{"compound": "HfGe2", "space_group": "Cmcm", "method": "the Boltzmann equation for a metal (on r2SCAN's electron-phonon coupling, with PBEsol's spin-orbit correction)", "r2SCAN electron mean free path at 300 K, including any spin-orbit correction [nm]": 9.3, "ρph(300 K) from r2SCAN with any SOC correction [μΩ cm]": 29.36, "ρ(300 K) for 8 nm × 8 nm wire (r2SCAN, SOC-corrected where applicable) [μΩ cm]": 42.9, "τ_Drude (300 K, r2SCAN, SOC-corrected where applicable) [fs]": 13.0, "electrical resistivity anisotropy ratio (max/min)": 3.10, "smallest principal value of the phonon-limited resistivity tensor at 300 K [μΩ cm]": 22.62}
{"compound": "ZnBe2Te3", "space_group": "Cc", "method": "Boltzmann equation in the hybrid HSE06", "coherence fraction κC/κL at 300 K (HSE06, BTE) [%]": 1.00, "κL anisotropy (max/min) at 300 K from the HSE06 phonon BTE": 1.13, "lowest principal lattice thermal conductivity (LTC) at 300 K from an HSE06 phonon BTE calculation [W m-1 K-1]": 16.85, "mean frequency-normalised phonon linewidth at 300 K from HSE06 Boltzmann transport [%]": 0.50, "average lattice thermal conductivity at 300 K (HSE06) [W m-1 K-1]": 18.1}
{"compound": "MgPd2Sn2", "space_group": "Pmmn", "method": "DFT-r2SCAN", "B0 [GPa]": 99}
{"compound": "sillimanite (Al2SiO5)", "method": "r2SCAN+rVV10", "calculated density [g/cm³]": 3.26, "energy relative to competing phases [meV/atom]": 17, "crystal binding energy relative to isolated atoms [eV atom⁻¹]": 6.57, "experimental value": "density = 3.24 g/cm³ (sillimanite, specific gravity)"}
{"compound": "MgMnGa4Se8", "space_group": "P-4", "method": "r2SCAN+rVV10", "B0 [GPa]": 41}
{"compound": "CaGa4O7", "space_group": "C2/c", "method": "r2SCAN0", "remark": "without LO-TO splitting", "highest optical phonon frequency at Γ [1/cm]": 840}
{"compound": "SrZnIn2Sn(110) slab", "space_group": "I4mm", "method": "DFT-r2SCAN", "electron work function [eV]": 3.75}
{"compound": "Zn2PI", "space_group": "Pna21", "system": "temperature: 300", "method": "Boltzmann equation in r2SCAN", "avg. lattice thermal conductivity (LTC) at 300 K with the r2SCAN meta-GGA [W m-1 K-1]": 0.70, "r2SCAN BTE phonon thermal conductivity κph in the direction of poorest heat conduction at 300 K [W m-1 K-1]": 0.67, "max/min LTC anisotropy at 300 K (DFT-r2SCAN + BTE)": 1.22, "mean fractional phonon linewidth at T = 300 K from r²SCAN Boltzmann transport calculations [%]": 5.82, "r2SCAN BTE coherent share of κ_lat at 300 K [%]": 30.46}
{"compound": "PdGeTe4", "space_group": "P-3m1", "method": "rev-vdW-DF2", "formation energy from the elements [eV atom⁻¹]": -0.16}
{"compound": "Ti6ON", "space_group": "P-31c", "method": "r2SCAN+DMFT at 600 K with no U on the anions", "optical spectral weight ratio SW_DMFT/SW_band (0.5 eV cutoff) [%]": 102, "visible light transmittance of a 10 nm metal film (DMFT) [%]": 23, "solar-weighted absorptance of a smooth, flat surface from dynamical mean-field theory [%]": 44.9, "optical absorption coefficient α at λ = 5000 nm (DMFT) [per μm]": 14.0, "R(5000 nm) from DMFT [%]": 68, "energy gap of the paramagnetic phase in the DMFT optical-response calculation [eV]": 0.0}
{"compound": "Y2NS", "space_group": "R-3m", "system": "temperature: 300, mass of: S, mass: 89.0", "method": "Boltzmann equation in the hybrid HSE06, with S's mass set to 89", "remark": "without scattering by electrons; metallic, and in good metals electrons carry most of the heat; the lattice part leaves out scattering by electrons, so may be too high", "HSE06 phonon thermal conductivity in the b direction at 300 K from Boltzmann transport theory with one element's mass artificially altered [W m-1 K-1]": 15.68, "c-axis lattice thermal conductivity κl at T = 300 K from Boltzmann transport with the HSE06 hybrid functional and a modified mass for one element [W m-1 K-1]": 22.29}
{"compound": "ordered Mg0.5Cd0.5", "space_group": "Pmma", "method": "G0W0 from r2SCAN", "G0W0 electron lifetime at 2 eV [fs]": 12.4, "G0W0 electron inelastic mean free path at 2 eV [nm]": 17.4, "G0W0 electron inelastic mean free path at 5 eV [nm]": 2.9, "quasihole lifetime at 2 eV from one-shot GW [fs]": 9.4, "inelastic scattering length of holes at 2 eV in the G0W0 approximation [nm]": 12.6}